Simulation summary

crystal	symmetry	case	functional	remark	heat of formation [eV/atom]	measured
TaTi₃Si₂Ge₂	#47	-	GGA-PBE	-	-0.39	-
C40 WSi₂	-	-	revTPSS	-	-0.44	WSi2 (I4/mmm): formation enthalpy = -94.1 kJ/mol (298 K)
Ga5Al3N8	Cm	Cm order with 50% unlike pairs	GGA-PBE	-	-0.82	-
TlI	F-43m	-	r²SCAN+rVV10	-	-0.70	TlI (Cmcm): formation enthalpy = -123.9 kJ/mol (298 K)
CaPdCdGa₂	#129	-	MACE-MPA-0 (machine-learned potential)	-	-0.53	-
CoNi3SiGe3	Pm	-	GGA-PBEsol	-	-0.43	-
ordered GaP₀.₈As₀.₂	#82	-	WC	doubtful: it includes the strain energy of another functional's geometry	-0.37	-
La₂ScAlO₆	#123	-	r²SCAN	doubtful: it includes the strain energy of another functional's geometry	-3.62	-